Au2 Hf1 Mg1 (space group Fm-3m), keeping the MgHfPd2 lattice; DFT (r2SCAN); density of states within about 0.2 eV of the Fermi energy: 0.436 states/eV per atom; mean Fermi velocity ⟨v_F⟩: 7.172 10⁵ m/s
AlBP2 (space group Pmn21), +2.4% uniaxial strain along [001]; GW (G₀W₀@r²SCAN); calculated minimum vertical band gap: 1.650 eV
TiCu2Si (space group F-43m); DFT (r2SCAN); average volume per atom: 13 Å³/atom
Ag2 Ge1 Se2 Te2 Zn1 (space group C2); SevenNet-0 (machine-learned potential); VRH shear modulus G: 8.02 GPa; aggregate Young's modulus Y (VRH): 22.63 GPa; Poisson's ratio (Voigt–Reuss–Hill average): 0.410; longitudinal sound velocity v_l (polycrystalline): 3.076 km s⁻¹; speed of sound (shear waves, polycrystal): 1.201 km s⁻¹; Debye temperature from elastic constants: 132.5 K
As1 Au2 Ga2 P2 Sb1 (space group P2); hybrid DFT (HSE06) (remark: without LO-TO splitting); highest optical phonon frequency at Γ: 384 cm^-1
InGa3NP2As (space group Pmm2); DFT (r2SCAN); average volume per atom: 19 Å³/atom
C1 In1 Sc1 Ti2 (space group P4/mmm); DFT-PBEsol; density of states within about 0.2 eV of the Fermi energy: 0.653 states/eV per atom; VRH shear modulus G: 101.2 GPa; aggregate Young's modulus Y (VRH): 244.1 GPa; single-crystal elastic constant C11: 303.9 GPa; single-crystal elastic constant C12: 75.96 GPa; single-crystal elastic constant C13: 50.50 GPa
Hf1 Pt1 S5 Se1 Sn1 (space group P1); r²SCAN+rVV10; formation energy per atom: -0.9 eV atom⁻¹
Al1 Pt1 W6 (space group Pm-3); r²SCAN+SOC; calculated electronic band gap: 0.0 eV
half-Heusler LuNiSb, under 8 GPa; DFT-PBEsol; VRH shear modulus G: 80.45 GPa; aggregate Young's modulus Y (VRH): 203.1 GPa; single-crystal elastic constant C11: 269.3 GPa; single-crystal elastic constant C12: 78.59 GPa; single-crystal elastic constant C44: 71.80 GPa
B2 NiMn, [111] axis strained uniaxially by +4.5%; HISS (remark: without LO-TO splitting); highest optical phonon frequency at Γ: 262 cm^-1
Mg1 O6 Sn1 Ti1 Zn1 (space group R3); r²SCAN+D3(BJ); average volume per atom: 11 Å³/atom
Mg1 Te2 Zn1 (space group P-31m); DFT-PBEsol; formation energy per atom: -0.5 eV atom⁻¹
Ag1 Au1 Nb10 (space group C2/m); MACE-MPA-0 (machine-learned potential); average volume per atom: 18 Å³/atom
C1 Mg2 Sc6 (space group Fm-3m); PET-OMAD-S (machine-learned potential) (remark: without LO-TO splitting); highest optical phonon frequency at Γ: 479 cm^-1
In2 Ti2 Zn1 Zr1 (space group I4/mmm); DFT (r2SCAN); density of states within about 0.4 eV of the Fermi energy: 0.805 states/eV per atom; frequency of the highest optical mode at Γ in the computed cell: 256.6 cm^-1; ΔH_mix relative to Zr3ZnIn2 (P4/mmm) and Ti3ZnIn2 (P4/mmm): 9.464 meV/atom